{"compound": "diamond cubic Si", "system": "O_i–Li_i pair, charge +1, Cs symmetry, local vibrational mode: the 4th highest of 4, mostly of atoms other than the defect's O and Li", "method": "DFT-r2SCAN", "Δω_harm (⁷Li → ⁶Li at the defect) [cm^-1]": 2.3}